Calculated properties

tetragonal ordered Sn$_{0.1}$Si$_{0.4}$Ge$_{0.5}$ (space group No. 82), +1% axial strain in the [001] direction by GFN1-xTB (tight binding) (remark: doubtful) → electron effective mass m* 0.30 m₀
rhombohedral Sc$_{3}$AlO$_{6}$ (space group No. 146) by MACE-MPA-0 (machine-learned potential) → shear modulus (VRH average) 89.80 GPa, Young's modulus (Voigt–Reuss–Hill average) 230.6 GPa, single-crystal elastic constant C11 320.7 GPa, single-crystal elastic constant C12 142.5 GPa, single-crystal elastic constant C13 104.3 GPa, single-crystal elastic constant C33 270.0 GPa
trigonal titanium orthosilicate (space group No. 164) by MACE-MPA-0 (machine-learned potential) (remark: without LO-TO splitting) → highest Γ-point phonon frequency 1086 1/cm
InGaN2 (space group P4/mmm), at 10 GPa by PBEsol → volumetric change -4.554 %